| Formula | Symmetry | Case | Functional | Remark | Result |
|---|---|---|---|---|---|
| the gas-phase dissociative ionization e⁻ + cyclohexene → C6H9 (SMILES [CH]1C=CCCC1) + H⁺ + 2 e⁻ | - | - | ωB97M-V//ωB97X-D3(BJ) | - | thermochemical threshold at 0 K 16.98 eV |
| O_C in the TaC(001)/m-HfO2(001)/TaC(001) stack | - | electrode side of interface 1, 4.4 Å from the interface, 6 Ta neighbours, 7.5×10¹³ /cm² | hybrid DFT (HSE06) | one site in one model | Bader charge on O -1.47 e |
| isolated system of one neutral silicon atom and one neutral tungsten atom | - | lowest state found, referenced to the free atoms | scalar-relativistic r2SCAN | not checked against measurements | two-body interaction energy at 0.25 Å separation 9688.9 eV; two-body interaction energy at 0.3 Å separation 6156.9 eV; two-body interaction energy at 0.35 Å separation 4118.2 eV; two-body interaction energy at 0.4 Å separation 2863.9 eV; two-body interaction energy at 0.45 Å separation 2040.1 eV; two-body interaction energy at 0.5 Å separation 1471.2 eV |
| low-density non-crystalline InGaZnO4 (mass density 5.24 g/cm³) | - | Zn atom (bonded to 4 O; 3.43 Å from the defect) at an O vacancy holding two H (charge 0; as two H on metals; the missing O was bonded to 2 Ga and 1 Zn; nearest metals Ga at 1.7 Å, Ga at 1.9 Å, Zn at 3.4 Å, In at 3.9 Å and Ga at 4.1 Å) | HSE06 on r2SCAN geometries | such values missed their lab check; a learned potential made the glass | ⁶⁷Zn quadrupolar coupling constant C_Q 28.9 MHz |
| OsSi | #221 | off-center substitutional O at the Os site | LAK + defect scattering theory | not checked against measurements; may not be converged with the cell's size; spin-orbit coupling would change it | dilute-limit defect resistivity per at.% 12.1 μΩ cm per at.% |
| Cl_O defect in a-Ga-Zn-O (Ga/Zn = 1/1) | - | threefold O site in the pristine host with Ga at 1.79 Å and Zn at 1.90 and 1.95 Å, EF = EC, ½Cl2 and ½O2 as references | DFT (r2SCAN) | a learned potential made the glass; not checked against measurements; one site in one model | defect formation energy E^f[X^q] for q = +1 1.88 eV |
| p(2×2) asymmetric-dimer reconstruction of clean Si(100) | - | surface Si atom (bonded to H and 3 Si; 0.3 Å below the adsorbate-free surface's top heavy atom) beside reacted SiH3(NiPr2) (split into C6H16NSi (on Si) and H (on Si)), coverage 0.85 × 10¹⁴ cm⁻² | r2SCAN ΔSCF on r2SCAN+rVV10 geometries | its lab check passed, but had no case like this; other products may be lower | Si 2p3/2 BE (vs. E_vac of the adsorbate-free surface, one-point calibration to experiment) 104.24 eV; ΔBE(Si 2p3/2) vs. the substrate peak 0.00 eV; initial-state component of the Si 2p3/2 binding energy shift with respect to the substrate line -0.16 eV; final-state term of ΔEB(Si 2p3/2) relative to the substrate peak 0.16 eV |
| bare tungsten(110) | - | reaction HfCl4 → HfCl3* + Cl* at a full inhibitor layer of butanethiol (bound by BuSH → C4H9* + S* + ½ H2; 2.7 per nm²), 1.48 nm² slab cell, gas phase at 10 Pa | transition-state theory on optB88-vdW//r2SCAN+rVV10 | not checked against measurements; from a constrained structure, not a true saddle; the inhibitors move aside, over an unknown barrier; the top may be a constrained point on the way into the layer; with estimated vibrations | Arrhenius activation energy for reaction from the adsorbed state (250 °C) 0.14 eV; log10(k/s⁻¹) from the adsorbed state at 250 °C 10.4; log10 of the reverse rate constant in s⁻¹ at 250 °C 10.2; log10 of the site-normalized forward reaction rate in s⁻¹ at 250 °C, treating the reaction as irreversible 3.7 |
| α-cristobalite SiO2(101) with 4.9 single silanols per nm² | - | O atom (in C4H10AlO4; bonded to 2 O) of the adsorbed product of the step O-AlMe(OiPr)* + O3 → O-Al(OiPr)(OOOMe)* (earlier: AlMe2(OiPr) monomer binds at O-H and loses Me as CH4), coverage 0.61 per nm² | PBEsol ΔSCF on r2SCAN+rVV10 geometries | not checked against measurements; the product may have lower forms; less sure, as electrons probably drifted into a level that the hole pulls down | core-level O 1s binding-energy shift (relative to O bonded to 2 O in gaseous O3) -6.53 eV |
| amorphous Al2O3/amorphous InGa3Zn2O8 heterostructure | - | O atom (bonded to 1 Ga at 1.87 Å, 1 Hf at 1.97 Å and 1 Zn at 2.01 Å; bonded to the added Hf; 1.4 Å into the amorphous InGa3Zn2O8 from the interface) at Hf on Ga's site with added H (charge +2; 2.5 Å into the amorphous InGa3Zn2O8 from the interface) in a stack | r2SCAN ΔSCF on HSE06 geometries | atoms' shifts narrowly missed their lab check; one small model of the interface; includes a wider rearrangement of the stack | O 1s core-level shift with respect to the mean binding energy in the interior of a-InGa3Zn2O8 without the defect -0.13 eV |
| wurtzite AlN co-doped with Ca (16.7% of cation sites) and Hf (16.7% of cation sites) | - | (0001) film, -1% epitaxial strain, one Al32Ca8Hf8N48 SQS supercell | r2SCAN+rVV10 | not checked against measurements | static k value perpendicular to the c-axis at fixed strain 9.57; ε33^S (static) 12.10 |
| gaseous S(OH)(OEt) | - | name: ethoxo(hydroxo)sulfur | ωB97X-D3(BJ) | - | E_ZPE 2.359 eV |
| fragmentation of adsorbed SiICH3 into CH3 and SiI adspecies on Si-terminated NbSi2(10-12) | - | - | rev-vdW-DF2 | not checked against measurements; a pose with a barely broken bond is lower | reaction energy at infinite separation of the adsorbed species -0.51 eV |
| Ta(OMe)5 adsorbed on hydroxylated α-Al2O3(0001), with 15.3 bridging OH per nm² | - | molecular adsorption, coverage 0.73 nm⁻² | RPBE-D3//r2SCAN+rVV10 | not checked against measurements; counts from the monomer, though the vapour can be largely dimers | adsorption energy, negative when adsorption is favourable -1.64 eV |
| Tb-doped monoclinic Hf0.5Zr0.5O2 (P21/c) with Tb on 12.5% of cation sites and charge-compensating vacancies on 3.12% of O sites | - | cell and ions relaxed to zero stress, single Hf14Zr14Tb4O62 SQS cell | r2SCAN+rVV10 | - | effective coordination of O atoms 3.4; mean interatomic distance from O to its bonded neighbors 2.142 Å |
| aqueous cleavage of the Si-H bond of Si(SiH3)3-H (a cluster model of silicon) by HO2⁻ (keeping its O-O bond) | - | extra explicit waters: 3, etchant: 1 M, mechanism: associative | DLPNO-CCSD(T)/CBS//B3LYP-D4 plus ωB97M-V/SMD solvation | this method missed its lab check | overall free-energy barrier ΔG‡ (25 °C, largest climb from the reactants or any earlier minimum) 89.2 kJ/mol; log10 of the Eyring rate constant per bond (s⁻¹) at 25 °C and 1 M etchant -2.8 |
| protonolysis reaction NbCl5 + (CH3)3CNH2 → Nb((CH3)3CNH)Cl4 + HCl in the gas phase | - | - | PW6B95-D3(BJ)//ωB97X-D3(BJ) | the same calculation in ωB97M-V missed its lab check on transition metals' reaction enthalpies | enthalpy of reaction at 298 K 9.6 kJ/mol |
| bare β-Si3N4(0001) | - | surface Si atom (bonded to 3 N, and to O of the adsorbate; 1.7 Å below the adsorbate-free surface's top heavy atom; one of 2 alike) beside reacted O3 (split into O (on Si) and O2 (on N and Si)), coverage 0.67 per nm² | PBEsol ΔSCF on r2SCAN+rVV10 geometries | its lab check passed, but had no case like this; the surface is metastable, as it has a lower form; other products may be lower | Si 2p3/2 BE (vs. E_vac of the adsorbate-free surface, one-point calibration to experiment) 107.14 eV; ΔBE(Si 2p3/2) vs. the substrate peak 0.41 eV |
| trisilylamine adsorbed on bare InP(110) | - | molecular adsorption, coverage 0.68 nm⁻² | r2SCAN+rVV10 | - | net Bader charge of the adsorbate 0.02 e; vacuum level shift ΔE_vac due to adsorption -0.41 eV |
| amorphous oxide with a metal composition of In:Ga:Zn = 4:2:3 | - | O atom (bonded to 1 In, 2 Ga and 1 Zn; 3.39 Å from the defect) at an O vacancy holding one H (charge -1; as H on metal; the missing O was bonded to 2 In and 1 Ga; nearest metals In at 1.9 Å, In at 2.1 Å, Ga at 2.9 Å, In at 3.1 Å and Ga at 3.2 Å) | DFT (r2SCAN) | not checked against measurements; a learned potential made the glass; it may ionize in a larger cell; metals trap two of the electrons, and in HSE06 such forms are almost never as stable as charge +1; includes a lasting rearrangement of the glass; without the cell's charged background, about 0.2 eV higher per unit of positive charge; with the core hole its sign may differ | initial-state O 1s binding energy relative to the average for oxygen in the defect-free film 0.23 eV; O 1s BE shift (initial state only, same atom, defective minus pristine) 0.08 eV |
| monoclinic Hf0.5Zr0.5O2, space group P21/c, with Te substituted on 12.5% of the cation sublattice | - | cell and ions relaxed to zero stress, single Hf14Zr14Te4O64 SQS cell | hybrid DFT (HSE06) | not checked against measurements | calculated band gap (counting any defect levels) 4.1 eV |
| Co(tmeda)Cl adsorbed on Co/Si-terminated CoSi(100) precovered with 15.4 Si per nm² | - | 1.56 nm² cell, tmeda: tetramethylethylenediamine | rev-vdW-DF2 | this method missed its lab check on clean surfaces; the surface itself rearranges; an adsorbed state may be short-lived; the layer is metastable; it binds differently on the clean surface | adsorption energy relative to that on the clean surface (positive = destabilized) 0.33 eV |
| gas-phase dissociative ionization e⁻ + IrCp(C2Me2)(CO) → IrCp(CO) + MeC≡CMe⁺ + 2 e⁻ | - | C2Me2: 2-butyne | B2GP-PLYP-D3(BJ)//ωB97X-D3(BJ) | not checked against measurements; a ground state's spin is unsure | thermochemical threshold at 0 K 12.17 eV |
| gas-phase reaction SiMe2Cl2 + HF → SiMeFCl2 + CH4 | - | - | ωB97M-V//PBE0-D3(BJ) | - | reaction enthalpy at 298 K -133.9 kJ/mol; ΔrG (298 K, 1 bar) -134 kJ/mol; ΔrG (500 K, 1 bar) -134 kJ/mol; ΔrG (700 K, 1 bar) -133 kJ/mol |
| wurtzite AlN with Ca on 8.33% of the cation sites and Ti on 8.33% of the cation sites | - | (0001) film at +3% biaxial strain, one quasi-random Al40Ca4Ti4N48 cell | r2SCAN+rVV10 | - | effective coordination of N atoms 3.7; mean interatomic distance from N to its bonded neighbors 1.930 Å |
| clean Si0.5Ge0.5(001)-2×1 | - | reaction GeH4(g) → GeH3* + H* (dissociative adsorption) at the two atoms of one dimer (bare Si and bare Si), 2.46 nm² cell | r2SCAN+rVV10 | one random arrangement of the alloy | change in activation energy on including ZPE, with the adsorbed state as the initial state -0.02 eV; ZPE(TS) − ZPE(separated reactants) 0.00 eV; change in zero-point energy on adsorption, before reaction 0.02 eV; zero-point energy correction to the reaction energy from the separated reactants to the product 0.05 eV |
| silicon impurity at the CSL Σ3 (111)[1-10] symmetric tilt boundary in face-centred cubic iridium | - | one impurity atom per 0.77 nm² | DFT (r2SCAN) | this method missed its lab check | solute binding energy at the most stable site relative to a substitutional site in bulk Ir, negative if bound -0.13 eV |
| InF3(01-12) slab | - | reaction In(HCOO)* + 2 F* → In vacancy + InF2(HCOO)(g) at a top In atom (originally bonded to 6 F), 1.17 nm² supercell | RPBE//r2SCAN+rVV10 | not checked against measurements | E_des of the etch product 3.20 eV |
| F on O's site in amorphous In-Ga-Zn oxide (In:Ga:Zn = 1:2:1) | - | at an O site originally bonded to Ga at 1.82 Å, Ga at 1.85 Å, Ga at 2.09 Å | DD-PBE0 | a learned potential made the glass; not checked against measurements; one site in one model | reaction energy Er for occupying the vacant O site from ½F2 (charge state going from 0 to +1, electron chemical potential at the CBM, negative if downhill) -3.46 eV; reaction energy Er for occupying the vacant O site from ½F2 (charge state going from +2 to +1, electron chemical potential at the CBM, negative if downhill) -5.50 eV |
| wurtzite AlN with Zn on 33.3% of the cation sites and V on 16.7% of the cation sites | - | stress-free, one quasi-random Al24Zn16V8N48 cell, lowest unconstrained path found for polarization reversal in 48 formula units | DFT-PBEsol | not checked against measurements | polarization switching barrier 45.8 meV per formula unit |
| gaseous MoO2(Me-amd) | - | name: (N,N'-dimethylacetamidinato)dioxomolybdenum | r2SCAN-D4//ωB97X-D3(BJ) | not checked against measurements | IE_v 7.44 eV; adiabatic ionisation potential (AIP) 7.12 eV; EA_vert 0.54 eV; adiabatic EA 0.97 eV; anion vertical detachment energy 1.18 eV |
| isolated system of one neutral sulfur atom and one neutral molybdenum atom | - | lowest unrestricted SCF solution located | scalar-relativistic r2SCAN | - | number of excess majority-spin electrons at a distance of 0.5 Å 0.00; number of excess majority-spin electrons at a distance of 0.6 Å 2; number of excess majority-spin electrons at a distance of 0.7 Å 2; number of excess majority-spin electrons at a distance of 0.8 Å 2; number of excess majority-spin electrons at a distance of 0.9 Å 2; number of excess majority-spin electrons at a distance of 1 Å 0.00 |